r2SCAN predicts that regular Ga-O bond near the a-HfO₂/a-InGaZnO₄ interface (1.4 Å into the amorphous InGaZnO4 from interface 1, total charge 0, reaction: among the atoms of Ga-O + H2, a step that breaks Ga-H, Ga-H and O-H and forms Ga-H, Ga-H and O-H) (remark: one path at one site in one model; a more direct path may be much lower; not checked against measurements) has a ΔE_TS vs. neutral site + H₂(g) of 1.88 eV.